Q: What does HSE06 give for Ta6FeBi2 in P-62m, hexagonal?
A: The volume is 18.5 A^3/atom.

Task: estimate the PET-OMat-S (machine-learned potential) result for Sc2CrCo9 in P4/mmm, tetragonal.
Answer: volume 12.0 A^3/atom